Formula & Symmetry & Case & Functional & Remark & ΔE$_{sub}$ [eV] \\
\hline
WMoTe4 & P-6m2 & Bi substituting for Te (next to 3 W), 1 in 16 & r2SCAN+rVV10 & - & 1.67 \\
Ga$_3$P$_2$Sb & #156 & As at the P position (site 4 of 4), on 1 of 12 sublattice sites & WC & doubtful: it includes the strain energy of another functional's geometry & 0.08 \\
Ga$_2$AlP$_3$ & #186 & Se at the P position (next to 3 Al and 1 Ga), on 1 of 18 sublattice sites & PBE & doubtful: it includes the strain energy of another functional's geometry & 0.69 \\
ordered Sn$_{0.25}$Ge$_{0.75}$ & #156 & Bi at the Ge position (next to 1 Ge and 3 Sn), on 1 of 27 sublattice sites & r2SCAN & doubtful: it includes the strain energy of another functional's geometry & 1.08 \\